First-principles data

With r²SCAN+D3(BJ)-ATM, we obtain for the (001) surface plane of Ti2Nb3N5 [C2/m] (9.7-Å-thick slab) a DOS within ~0.2 eV of E_F of 0.363 states/eV per atom.
With r²SCAN+D3(BJ), we obtain for a 2D sheet of Pd5SnTe2 [I4/mmm] (N = 2 layers) a DOS within ~0.2 eV of E_F of 0.386 states/eV per atom.
Calculations on the (11-20) surface plane of La6Co2Pd [P-31m] (10.4-Å-thick slab) with r²SCAN+rVV10 yield a DOS within ~0.2 eV of E_F of 0.969 states/eV per atom.
Calculations on LaAg2Sn [P63/mmc] with optB88-vdW yield a DOS within ~0.2 eV of E_F of 0.716 states/eV per atom.